DFT results

We ran ωB97M-V//ωB97X-D3(BJ) on the gas-phase dissociation BH(OtBu)⁻ → BH⁻ + OtBu (remark: not checked against measurements) and found that its dissociation energy at 0 K is 5.04 eV.

We ran ωB97M-V//ωB97X-D3(BJ) on the unimolecular decomposition PHCl⁻ → H + PCl⁻ in vacuum (remark: not checked against measurements) and found that its dissociation energy at 0 K is 3.37 eV.

When loss of neutral OH from SnO(OH)₂⁻ to form SnO(OH)⁻ in the gas phase is calculated with ωB97M-V//ωB97X-D3(BJ) (remark: not checked against measurements), the dissociation energy at 0 K is 2.32 eV.

When the gas-phase dissociation AlMe(NEt2)⁻ → AlMe + NEt2⁻ is calculated with ωB97M-V//ωB97X-D3(BJ) (remark: not checked against measurements), the dissociation energy at 0 K is 2.61 eV.